Simulation summary

a-In–Ga–Zn–O with cation ratio In:Ga:Zn = 3:1:1, In atom (bonded to 6 O; 3.80 Å from the defect) at interstitial H (charge -1; as a hydroxyl; nearest metals In at 2.7 Å, In at 2.8 Å, In at 2.9 Å, Ga at 2.9 Å and Zn at 3.1 Å) by HSE06 on r²SCAN geometries (remark: such values missed their lab check, which had only other elements; a learned potential made the glass; it may ionize in a larger cell; metals trap two of the electrons, and in HSE06 such forms are almost never as stable as charge +1; includes a lasting rearrangement of the glass) => ¹¹⁵In nuclear quadrupole coupling constant (C_Q) 226 MHz
amorphous indium-gallium oxide (1:1 In:Ga), In atom (bonded to 5 O; 3.58 Å from the defect) at interstitial H (charge -1; as a hydroxyl; nearest metals Ga at 2.4 Å, In at 2.6 Å, In at 2.7 Å, Ga at 2.8 Å and Ga at 2.9 Å) by HSE06 on r²SCAN geometries (remark: such values missed their lab check, which had only other elements; a learned potential made the glass; the structure isn't a minimum in HSE06; metals trap two of the electrons, and in HSE06 such forms are almost never as stable as charge +1; includes a lasting rearrangement of the glass) => ¹¹⁵In nuclear quadrupole coupling constant (C_Q) 254 MHz
amorphous In-Ga-Zn oxide (In:Ga:Zn = 4:1:1), In atom (bonded to 6 O; 3.57 Å from the defect) at interstitial H (charge +1; as a hydroxyl; nearest metals In at 2.5 Å, In at 2.6 Å, In at 2.8 Å, Ga at 3.1 Å and In at 3.1 Å) by HSE06 on r²SCAN geometries (remark: such values missed their lab check, which had only other elements; a learned potential made the glass) => ¹¹⁵In nuclear quadrupole coupling constant (C_Q) 128 MHz
InGaZnO<sub>4</sub> (amorphous), In atom (with a share of the trapped electrons; neighbours O at 2.13, 2.19, 2.20 and 2.51 Å; nearest metal Zn at 2.75 Å; 3.85 Å from the defect) at an O vacancy holding one H (charge -1; as H on metal; the missing O was bonded to 1 Ga and 2 Zn; nearest metals Ga at 1.7 Å, Zn at 1.9 Å, Zn at 2.1 Å, Ga at 3.2 Å and Ga at 3.6 Å) by HSE06 on r²SCAN geometries (remark: such values missed their lab check, which had only other elements; a learned potential made the glass; it may ionize in a larger cell; metals trap two of the electrons, and in HSE06 such forms are almost never as stable as charge +1) => ¹¹⁵In nuclear quadrupole coupling constant (C_Q) -307 MHz, EFG asymmetry parameter η 0.41
a-In–Ga–Zn–O with cation ratio In:Ga:Zn = 5:1:6, In atom (bonded to 5 O; 3.69 Å from the defect) at an O vacancy (charge +2; the missing O was bonded to 1 In, 1 Ga and 2 Zn; nearest metals Zn at 2.0 Å, Ga at 2.1 Å, In at 2.3 Å, Zn at 2.8 Å and Zn at 3.0 Å) by LAK on r²SCAN geometries (remark: such values missed their lab check, which had only other elements; a learned potential made the glass) => ¹¹⁵In nuclear quadrupole coupling constant (C_Q) 361 MHz
amorphous indium-gallium oxide (3:1 In:Ga), In atom (bonded to 5 O; 3.48 Å from the defect) at an O vacancy holding one H (charge -1; as H on metal; the missing O was bonded to 2 In and 2 Ga; nearest metals Ga at 2.0 Å, In at 2.2 Å, In at 2.4 Å, Ga at 2.5 Å and Ga at 3.3 Å) by HSE06 on r²SCAN geometries (remark: such values missed their lab check, which had only other elements; a learned potential made the glass; it may ionize in a larger cell; metals trap two of the electrons, and in HSE06 such forms are almost never as stable as charge +1; includes a lasting rearrangement of the glass) => ¹¹⁵In nuclear quadrupole coupling constant (C_Q) -250 MHz
In<sub>2</sub>O<sub>3</sub> (amorphous), In atom (bonded to 6 O; 3.95 Å from the defect) at an O vacancy (charge 0; the missing O was bonded to 3 In; nearest metals In at 1.9 Å, In at 2.4 Å, In at 3.1 Å, In at 3.7 Å and In at 3.8 Å) by r2SCAN (remark: such values missed their lab check, which had only other elements; a learned potential made the glass; the structure isn't a minimum in HSE06; it may ionize in a larger cell; includes a lasting rearrangement of the glass) => ¹¹⁵In nuclear quadrupole coupling constant (C_Q) -322 MHz, EFG asymmetry parameter η 0.43
amorphous indium-zinc oxide (1:1 In:Zn), In atom (bonded to 5 O at 2.03 to 2.40 Å), quenched sample no. 2, free of defects by r2SCAN (remark: such values missed their lab check, which had only other elements; a learned potential made the glass) => ¹¹⁵In nuclear quadrupole coupling constant (C_Q) 230 MHz, EFG asymmetry parameter η 0.28
a-In–Ga–Zn–O with cation ratio In:Ga:Zn = 4:2:3, In atom (bonded to 5 O; 3.09 Å from the defect) at interstitial H (charge -1; as a hydroxyl; nearest metals Ga at 2.2 Å, Zn at 2.2 Å, Ga at 2.5 Å, Zn at 2.6 Å and In at 3.1 Å) by LAK on r²SCAN geometries (remark: such values missed their lab check, which had only other elements; a learned potential made the glass; metals trap two of the electrons, and in HSE06 such forms are almost never as stable as charge +1; includes a lasting rearrangement of the glass) => ¹¹⁵In nuclear quadrupole coupling constant (C_Q) 223 MHz
a-In–Ga–Zn–O with cation ratio In:Ga:Zn = 2:1:1, In atom (bonded to 5 O; to 6 O without the defect; 2.58 Å from the defect) at an O vacancy (charge 0; the missing O was bonded to 2 In and 1 Ga; nearest metals Ga at 1.6 Å, In at 1.9 Å, In at 2.6 Å, Zn at 2.7 Å and Zn at 2.9 Å) by HSE06 on r²SCAN geometries (remark: such values missed their lab check, which had only other elements; a learned potential made the glass) => ¹¹⁵In nuclear quadrupole coupling constant (C_Q) -246 MHz
a-In–Ga–Zn–O with cation ratio In:Ga:Zn = 2:2:1, In atom (bonded to 5 O and 1 H; to 5 O without the defect; 2.22 Å from the defect) at interstitial H (charge -1; as H on metal; nearest metals In at 1.9 Å, In at 2.0 Å, In at 2.2 Å, Zn at 2.9 Å and Ga at 3.2 Å) by r2SCAN (remark: such values missed their lab check, which had only other elements; a learned potential made the glass; usually not the lowest form at this charge; the sign means little, as η is near 1) => ¹¹⁵In nuclear quadrupole coupling constant (C_Q) -157 MHz, EFG asymmetry parameter η 0.93
amorphous In-Ga-Zn oxide (In:Ga:Zn = 3:1:2), In atom (bonded to 6 O at 2.06 to 2.32 Å), defect-free, quenched sample 7 by LAK on r²SCAN geometries (remark: such values missed their lab check, which had only other elements; a learned potential made the glass; the sign means little, as η is near 1) => ¹¹⁵In nuclear quadrupole coupling constant (C_Q) 214 MHz
a-In–Ga–Zn–O with cation ratio In:Ga:Zn = 10:1:1, In atom (bonded to 5 O at 2.05 to 2.23 Å), quenched sample no. 4, free of defects by r2SCAN (remark: such values missed their lab check, which had only other elements; a learned potential made the glass) => ¹¹⁵In nuclear quadrupole coupling constant (C_Q) 112 MHz, EFG asymmetry parameter η 0.58
amorphous In-Ga-Zn oxide (In:Ga:Zn = 5:1:3), In atom (bonded to 5 O; to 6 O without the defect; 3.66 Å from the defect) at interstitial H (charge -1; as H on metal; nearest metals In at 1.8 Å, Ga at 2.0 Å, Ga at 2.6 Å, Zn at 2.8 Å and In at 3.4 Å) by LAK on r²SCAN geometries (remark: such values missed their lab check, which had only other elements; a learned potential made the glass; usually not the lowest form at this charge; the sign means little, as η is near 1) => ¹¹⁵In nuclear quadrupole coupling constant (C_Q) -165 MHz
a-In–Ga–Zn–O with cation ratio In:Ga:Zn = 3:2:1, In atom (neighbours O at 2.13, 2.19, 2.20 and 2.30 Å; H at 1.77 Å; nearest metal Ga at 2.92 Å; 1.77 Å from the defect) at an O vacancy holding one H (charge -1; as H on metal; the missing O was bonded to 2 In and 1 Zn; nearest metals In at 2.0 Å, Zn at 2.3 Å, In at 2.5 Å, Ga at 2.8 Å and Ga at 3.4 Å) by HSE06 on r²SCAN geometries (remark: such values missed their lab check, which had only other elements; a learned potential made the glass; it may ionize in a larger cell; metals trap two of the electrons, and in HSE06 such forms are almost never as stable as charge +1) => ¹¹⁵In nuclear quadrupole coupling constant (C_Q) -333 MHz, EFG asymmetry parameter η 0.14